Computed values

Task: estimate the the study of adsorption in BEEF-vdW (on RPBE's structures) result for the (102) surface of Cu2CdSnTe4 [I-42m] (slab: large).
Answer: spread of the adsorption energy of S over BEEF-vdW's ensemble 0.09 eV